Within HSE06+D3, monoclinic benzene (C₆H₆) [P2₁/c, monoclinic] is found to have a ρ of 1.131 g/cm3, a mean nearest-neighbor separation of 1.083 angstrom, a lattice angle β of the conventional cell of 111.5 °, a shortest center-to-vertex distance in the C coordination polyhedron of 1.083 angstrom and a maximum first-shell bond length around carbon of 1.083 angstrom. Mn₂Ni₄PtPd intermetallic [Pmmm, orthorhombic] (+2.25% (001) biaxial strain, out-of-plane dimension fixed) was studied in r2SCAN, where its net magnetic moment μ equals 1.40 μB per atom. Within PBEsol, Ru₂Ag₂Co intermetallic [R3m, rhombohedral] (spiral order, spins rotating in 120° steps) is found to have a mean nearest-neighbor separation of 2.614 angstrom. IrAsF6 [R-3] was studied in HSE06, where its V/N equals 14.1 Å³ per atom. strontium tantalum oxide (SrTa₂O₆) [P4/mmm, tetragonal] ((001) plane strained biaxially by +2%) was studied in PBEsol, where its computed Eg equals 2.02 eV. As measured, unstrained SrTa2O6 (phase not stated) has a band gap of 4.4 eV (powder). Within r2SCAN, In₂PAs [Pm, monoclinic] (+1.5% (100) biaxial strain, out-of-plane dimension fixed) is found to have a computed Eg of 0.33 eV. Within HSE06, magnesium zinc oxide (Mg₃ZnO₄) [Cmmm, orthorhombic] (remark: doubtful) is found to have a directionally averaged hole effective mass (harmonic mean) of 1.501 m0. Ti5Al11 [P4mm] (+3.6% uniaxial strain along [110]) was studied in r2SCAN, where its V/N equals 16.0 Å³ per atom.